Computed values

Q: What does r2SCAN meta-GGA give for Ga$_{3}$CuTi$_{5}$ [P6$_{3}$/mcm]?
A: The transport spin polarization (negative if minority spins dominate) is 0.00 %, the smallest principal plasma frequency is 1.51 eV, the largest principal value of the plasma frequency tensor is 3.14 eV, the resistivity–mean free path product is 22.7 10⁻¹⁶ Ω m², the resistivity × electron MFP, best axis is 12.1 10⁻¹⁶ Ω m² and the resistivity scaling figure of merit ρ$_{0}$ × λ (worst axis) is 40.8 10⁻¹⁶ Ω m².

Task: estimate the r2SCAN meta-GGA result for AlSc$_{2}$B$_{2}$ [Cmmm].
Answer: transport spin polarization (negative if minority spins dominate) 0.00 %, smallest principal plasma frequency 3.28 eV, largest principal value of the plasma frequency tensor 4.92 eV, resistivity–mean free path product 18.8 10⁻¹⁶ Ω m², resistivity × electron MFP, best axis 12.4 10⁻¹⁶ Ω m² and resistivity scaling figure of merit ρ$_{0}$ × λ (worst axis) 28.0 10⁻¹⁶ Ω m²